Computed values

ordered Sn<sub>0.5</sub>Ge<sub>0.5</sub> in I-4m2, (001)-plane biaxial strain: +2.4%; DFT-r2SCAN; D(E) averaged from about 0.2 eV below to about 0.2 eV above E<sub>F</sub> 0.095 states/eV per atom; strain-induced change in total energy 8.317 meV/atom; mean biaxial stress (tension positive) 1.937 GPa
Na<sub>2</sub>La<sub>2</sub>Zr<sub>3</sub>O<sub>10</sub> in I4/mmm, lattice parameters set to Na<sub>2</sub>La<sub>2</sub>Ti<sub>3</sub>O<sub>10</sub> values; DFT-PBEsol (remark: doubtful); harmonic average of the effective mass of holes over crystal directions 1.240 m₀
Ca<sub>2</sub>TiSnO<sub>6</sub> in I4/m; DFT-PBE (remark: without LO-TO splitting); maximum zone-center phonon frequency (no LO-TO splitting) 771 cm⁻¹
Ta<sub>2</sub>O<sub>5</sub> (tantalum(V) oxide) in I4/mmm; HSE06@PBE; calculated band-gap energy 3.47 eV [measured: Ta2O5 (phase not stated): band gap = 4.2 eV (300 K)]
Bi<sub>2</sub>Te<sub>2</sub>Se, 2D sheet; PBE+rVV10L; effective mass of electrons 0.09 m₀
MgCd<sub>2</sub>SnO<sub>4</sub> in Amm2, uniaxial [010] strain of -2%; r2SCAN+D3(BJ); volume per atom 14.7 Å³ per atom
Ba2HfTiO6 in Fm-3m; MACE-MPA-0 (machine-learned potential); volume per atom 14.0 Å³ per atom
Al2NP in R3m, +1.6% uniaxial strain along [1-100], other dimensions held; DFT-HSE06; calculated band-gap energy 0.24 eV
Ba<sub>3</sub>Zr<sub>2</sub>TiO<sub>9</sub> in P4/mmm; DFT-PBEsol; cell parameter a 4.128 Å; lattice constant c 12.30 Å; density ρ 6.232 g/cm^3; mean NN distance 2.197 Å
CsCl-type CsI in Pm-3m; PBE0@PBE; calculated band-gap energy 5.46 eV [measured: band gap = 6.2 eV]
Cu<sub>5</sub>NiSn<sub>2</sub> in Pmm2, uniaxial [001] strain of +1.2%; PET-OMat-S (machine-learned potential); volume per atom 14.2 Å³ per atom
Ba2FeNbO6 in Amm2; PET-OMat-S (machine-learned potential); volume per atom 14.0 Å³ per atom
NbWTiVO8 in Cm; DFT (LDA); E<sub>form</sub> -2.74 eV per atom
S in P3221, +0.75% biaxial strain in the (0001) plane; r2SCAN+D4; harmonic average of the effective mass of holes over crystal directions 1.518 m₀; strain-induced change in total energy 0.073 meV/atom; mean biaxial stress (tension positive) 0.167 GPa
Cu<sub>2</sub>Al<sub>2</sub>Se<sub>3</sub>Te in C2, uniaxial [100] strain of +1.6%; DFT-PBE; largest Al–ligand distance in the first coordination shell 2.627 Å; strain averaged over the two transverse directions -0.528 %
YSc<sub>2</sub>InN<sub>4</sub> in I4/mmm; PET-MAD-S 1.6 (machine-learned potential); E<sub>form</sub> -1.54 eV per atom